compound	symmetry	method	result
A15 V3Ge	Pm-3n	DFT-PBE	ρ_calc 6.93 g cm⁻³; energy relative to the most stable decomposition products -88 meV atom⁻¹; cohesive energy 5.30 eV/atom; density of states at the Fermi level 1.81 per eV per atom
AgCuNiF6	#7	r²SCAN+U	ρ_calc 5.12 g cm⁻³; energy relative to the most stable decomposition products 44 meV atom⁻¹; density of states at the Fermi level 0.11 per eV per atom